Task: estimate the r²SCAN+rVV10 result for the band of the C-C stretch of CH3 bonded to C (mixed with the rock of CH3 bonded to C; the higher in wavenumber of 2 such; one mode per cell) at the reacting site after the step Si-H* + Ru(EtCp)(dmpd) → Si-Ru(EtCp)* + Hdmpd (dmpd = 2,4-dimethylpentadienyl) on H-terminated Si(100)-(2×1) (one H per dimer atom) (1.2 nm² cell) (remark: the product may have lower forms).
Answer: harmonic wavenumber 1073 cm-1

Task: estimate the rev-vdW-DF2 result for the band of the symmetric C-H stretch of CH3 bonded to C (one mode per cell) at the reacting site after the step AlMe2(OiPr) → AlMe(OiPr)* + Me* on pristine Ru(0001) slab (1.0 nm² cell) (remark: such values missed their lab check in r2SCAN+rVV10; the product may have lower forms).
Answer: harmonic wavenumber 2940 cm-1